First-principles data

With r²SCAN+rVV10 with HSE06 band edges, we obtain for terbium arsenide (100) on a magnesium aluminate (100) substrate (remark: this method failed a lab check: a barrier's change between two metals on one substrate; 4f levels left out) a Schottky barrier height for electrons of 2.86 eV and a Schottky barrier height for holes of 4.41 eV.
Calculations on a film of a-Hf0.7Sm0.3O1.85 on 4H-SiC with dielectric-dependent PBE0 (remark: a learned potential made the glass; 4f levels left out) yield a calculated insulator band gap of 6.035 eV.